{"formula": "zincblende GeSi", "sg": "F-43m", "case": "substitutional cobalt on the silicon site (Co_{Si}), ordered structure, neutral charge state with 1 unpaired electron", "xc": "PBEsol", "remark": "rough, as its electronic state depends on the k-points", "smallest eigenvalue of the on-site force-constant matrix of Co [eV/Å²]": 12.1, "on-site force constant of Co along the intermediate principal axis [eV/Å²]": 12.1, "Co self-force constant along the stiffest principal axis [eV/Å²]": 14.1}